DFT results

Pt3Ga7 in Im-3m
functional: DFT (r2SCAN)
remark: without LO-TO splitting
highest zone-center phonon: 238 cm-1

Y2AgAuO4 in P-6m2
functional: DFT (r2SCAN)
remark: without LO-TO splitting
highest zone-center phonon: 668 cm-1

perovskite SrIrO3
functional: DFT (r2SCAN)
remark: without LO-TO splitting
highest zone-center phonon: 614 cm-1

LiMoO2(PO4) in P2_1/c
functional: DFT (r2SCAN)
remark: without LO-TO splitting
highest zone-center phonon: 1141 cm-1

Ca2VF8 in C2/m
functional: r2SCAN+U
remark: has imaginary modes; without LO-TO splitting
highest zone-center phonon: 681 cm-1

In4S3 in Pnnm
functional: r2SCAN+rVV10
remark: without LO-TO splitting
highest zone-center phonon: 299 cm-1

Rb2PaF7 in C2/c
functional: DFT (r2SCAN)
remark: without LO-TO splitting
highest zone-center phonon: 541 cm-1

Y6Pt13Ga4 in Im-3m
functional: DFT (r2SCAN)
remark: without LO-TO splitting
highest zone-center phonon: 236 cm-1